rutile SnO2 (P42/mnm), biaxial ε_∥ = +2.4%, (110) plane
functional: PBEsol
lowest zone-center optical phonon frequency (negative if imaginary): 123.9 cm⁻¹

Sr2TlAsI2 (P-6m2), +2.25% biaxial strain in the (0001) plane, other dimensions held
functional: PBE
lowest zone-center optical phonon frequency (negative if imaginary): 27.82 cm⁻¹

ordered BaZr0.5Ti0.5O3 (Fm-3m)
functional: PBE
lowest zone-center optical phonon frequency (negative if imaginary): 71.27 cm⁻¹
average ε_∞: 5.655
directionally averaged long-wavelength refractive index: 2.378
double refraction (n_e − n_o): 0.000

TiPBr (P-6m2), biaxial ε_∥ = -1.5%, (0001) plane
functional: vdW-DF2
lowest zone-center optical phonon frequency (negative if imaginary): 16.95 cm⁻¹

fluorite-type CoSi2 (Fm-3m), +1% uniaxial strain along [111], other dimensions held
functional: PBEsol
lowest zone-center optical phonon frequency (negative if imaginary): 331.4 cm⁻¹

TiS2 (P-3m1), biaxial ε_∥ = +3%, (0001) plane
functional: LDA
lowest zone-center optical phonon frequency (negative if imaginary): 158.1 cm⁻¹

K2TaBiO6 (Fm-3m)
functional: r2SCAN
lowest zone-center optical phonon frequency (negative if imaginary): 94.88 cm⁻¹
double refraction (n_e − n_o): 0.000

wurtzite CdTe (P63mc)
functional: Stillinger-Weber (force field)
lowest zone-center optical phonon frequency (negative if imaginary): 53.43 cm⁻¹

ScYAl2O6 (P-3m1)
functional: r2SCAN
lowest zone-center optical phonon frequency (negative if imaginary): 126.1 cm⁻¹

Sr4Bi2O (I4/mmm)
functional: r2SCAN
lowest zone-center optical phonon frequency (negative if imaginary): -42.36 cm⁻¹

ordered GaTe0.25Se0.5S0.25 (R3m)
functional: PBE+D3(BJ)
lowest zone-center optical phonon frequency (negative if imaginary): 22.49 cm⁻¹

ordered K0.5Li0.5TaO3 (R32)
functional: SevenNet-l3i5 (machine-learned potential)
lowest zone-center optical phonon frequency (negative if imaginary): -151.6 cm⁻¹

Co2PtNi (Pmmm)
functional: PET-OMat-S (machine-learned potential)
lowest zone-center optical phonon frequency (negative if imaginary): 113.0 cm⁻¹

Rb2PbSnBr6 (P4/mmm)
functional: PET-OMat-S+D3(BJ) (machine-learned potential)
lowest zone-center optical phonon frequency (negative if imaginary): -26.02 cm⁻¹

alpha-Zr, biaxial ε_∥ = -2.4%, (0001) plane
functional: PBEsol
lowest zone-center optical phonon frequency (negative if imaginary): 57.28 cm⁻¹

ordered In0.25Ga0.75N (P3m1)
functional: PET-OMat-S (machine-learned potential)
lowest zone-center optical phonon frequency (negative if imaginary): 78.97 cm⁻¹

SrZn2P2 (P-3m1), +4.5% shear strain between [11-20] and [0001]
functional: r2SCAN
lowest zone-center optical phonon frequency (negative if imaginary): 87.03 cm⁻¹

Li4Au2CdSn (R3m)
functional: MACE-MPA-0 (machine-learned potential)
lowest zone-center optical phonon frequency (negative if imaginary): 39.19 cm⁻¹

HfRh3 (Pm-3m), biaxial ε_∥ = -2.4%, (001) plane
functional: rev-vdW-DF2
lowest zone-center optical phonon frequency (negative if imaginary): 124.6 cm⁻¹

ordered Ba0.5Ca0.5ZrO3 (Fm-3m)
functional: MACE-MPA-0+D3(BJ) (machine-learned potential)
lowest zone-center optical phonon frequency (negative if imaginary): -193.5 cm⁻¹

GaSe, sheet
functional: MACE-MPA-0 (machine-learned potential)
lowest zone-center optical phonon frequency (negative if imaginary): 56.85 cm⁻¹

Cd2SSe (P3m1), +1% uniaxial strain along [0001]
functional: PBE
lowest zone-center optical phonon frequency (negative if imaginary): 37.08 cm⁻¹

Al4Ga3N5As2 (R3m)
functional: PET-OMat-S (machine-learned potential)
lowest zone-center optical phonon frequency (negative if imaginary): 28.99 cm⁻¹

HfV3O8 (P-4m2)
functional: CHGNet 0.3.0 (machine-learned potential)
lowest zone-center optical phonon frequency (negative if imaginary): -162.5 cm⁻¹